formula  symmetry  system  theory  remark  net magnetization [μB/atom]
FeNi₂TeO₆  No. 146  +2% biaxial strain in the (0001) plane, other dimensions held  PBE  not the ground state; doubtful  0.81
MnTe (manganese telluride)  No. 194  -  LDA  doubtful  0.92